Computed values

[r2SCAN+rVV10] orthorhombic LaScTe₃ (Pnma, orthorhombic): mean Bader charge (La) = 1.74 e, mean Bader charge (Sc) = 1.67 e, mean Bader charge (Te) = -1.14 e